Within ωB97X-D3(BJ), the transition state for gas-phase oxidative addition of CH3CH2I to IrCl(CO)2 to give Ir(C2H5)ClI(CO)2 (reaction path with spin multiplicity 1) is found to have a C-I distance (breaking bond) of 2.56 Å, a C-I Mayer bond order (breaking bond) of 0.59, a Ir-C distance (forming bond) of 2.53 Å, a Ir-C Mayer bond order (forming bond) of 0.39, a Ir-I distance (forming bond) of 2.59 Å and a Ir-I Mayer bond order (forming bond) of 0.64.